DFT results

Calculations on an O atom (bonded to 2 In, 1 Ga and 1 Zn; 3.04 Å from the defect) at an O vacancy holding one H (charge -1; as H on metal; the missing O was bonded to 2 In and 1 Ga; nearest metals Zn at 1.7 Å, In at 2.0 Å, In at 2.5 Å, Zn at 3.0 Å and Ga at 3.5 Å) in amorphous InGaZnO4 (cooled at 270 K/ps) with LAK on r²SCAN geometries (remark: such values missed their lab check; a learned potential made the glass; it may ionize in a larger cell; metals trap two of the electrons, and in HSE06 such forms are almost never as stable as charge +1) yield a ¹⁷O quadrupolar coupling constant C_Q of 1.67 MHz.